Calculated properties

| formula | symmetry | method | result |
|---|---|---|---|
| Zn3In | P63/mmc | rMS-RPBEl | density of states within about 0.2 eV of the Fermi level 0.329 states/eV per atom |
| AuPt₂Sn | P4/mmm | r2SCAN meta-GGA | density of states within about 0.2 eV of the Fermi level 0.440 states/eV per atom; mean Fermi velocity 5.925 10⁵ m/s |
| Ge₃C | Imm2 | PET-OMat-S (machine-learned potential) | bulk modulus 68 GPa |
| ordered Hg₀.₅Zn₀.₅S | Pmn2₁ | SevenNet-l3i5 (machine-learned potential) | bulk modulus 57 GPa |